First-principles data

formula; case; functional; remark; total energy minus that of 0.5 rock-salt MgO + 0.5 rock-salt CaO [meV per formula unit]
superlattice of alternating (111) layers of rock-salt MgO and CaO; period of 2 + 2 cation planes, relaxed to zero stress; LDA; not checked against measurements; 162.8